We ran MACE-MPA-0 (machine-learned potential) on BaMgTe₂ in R3m and found that its formation energy is -1.2 eV per atom. When LiAu₂ZnAl in P3m1 is calculated with DFT (PBEsol), the formation energy is -0.4 eV per atom. We ran HSE06 hybrid DFT on SrMnIrAs₂ in F222 (remark: doubtful: it relaxed to a cell whose proportions differ from the given one's by over 8%) and found that its formation energy is -0.7 eV per atom. When Al₄NP₃ in Amm2 is calculated with PET-OMAD-S (machine-learned potential), the formation energy is -0.6 eV per atom.